rhombohedral Bi3Ga7P3Sb (R3m) | SevenNet-l3i5 (machine-learned potential) | volume 27 Å³/atom